Calculated properties

Compound, System, Functional, Result
gaseous SnF, name: tin monofluoride, ωB97X-D3(BJ), Sn Hirshfeld charge 0.33 e; F Hirshfeld charge -0.33 e; Hirshfeld spin population on the Sn atom 0.95; Hirshfeld spin population on the F atom 0.05
gaseous SnBr3⁺, "singlet, cation of: tin tribromide", ωB97X-D3(BJ), Sn Hirshfeld charge 0.71 e; Hirshfeld charge on each Br atom 0.10 e
gaseous SnCl(NH2)⁻, "doublet, anion of: amidochlorotin", ωB97X-D3(BJ), Sn Hirshfeld charge -0.18 e; Cl Hirshfeld charge -0.48 e; Hirshfeld charge of the amido ligand -0.34 e; Hirshfeld spin population on the Sn atom 0.90; Hirshfeld spin population on the Cl atom 0.05; Hirshfeld-integrated spin density on the amide (NH2) ligand 0.05
gaseous SnH2(py)⁺, "doublet, cation of: dihydrido(pyridine)tin", ωB97X-D3(BJ), Sn Hirshfeld charge 0.56 e; Hirshfeld charge q per single-atom H ligand on the central Sn -0.04 e; Hirshfeld charge on the pyridine ligand 0.51 e; Hirshfeld spin population on the Sn atom 0.76; Hirshfeld spin density on each terminal H of the central Sn atom 0.09; Hirshfeld spin population on the pyridine ligand 0.06
gaseous SnMe2(NMe2), name: (dimethylamido)dimethyltin, ωB97X-D3(BJ), Sn Hirshfeld charge 0.38 e; Hirshfeld charge per methyl ligand -0.12 e; net Hirshfeld charge on the dimethylamide ligand -0.15 e; Hirshfeld spin population on the Sn atom 0.60; Hirshfeld spin population ρ_spin of each coordinated methyl group 0.1; integrated spin density on the dimethylamido moiety (Hirshfeld partitioning) 0.18
gaseous SnCl2(OH2), name: aquadichlorotin, ωB97X-D3(BJ), Sn Hirshfeld charge 0.41 e; Hirshfeld charge on each Cl atom -0.29 e; Hirshfeld charge on the aqua ligand 0.17 e
gaseous SnCl4(PH3), name: tetrachloro(phosphine)tin, ωB97X-D3(BJ), Sn Hirshfeld charge 0.49 e; least positive Hirshfeld charge at a single Cl center -0.20 e; most positive stockholder (Hirshfeld) charge of any Cl atom -0.17 e; phosphine ligand charge (Hirshfeld) 0.24 e
gaseous SnF4(C2H4)⁺, "doublet, in loosely held pieces, cation of: (ethylene)tetrafluorotin", ωB97X-D3(BJ), Sn Hirshfeld charge 1.04 e; least positive Hirshfeld charge at a single F center -0.21 e; most positive stockholder (Hirshfeld) charge of any F atom -0.20 e; Hirshfeld spin population on the Sn atom 0.01; minimum Hirshfeld spin population on any F atom 0.00; maximum Hirshfeld spin population ρs(F) 0.04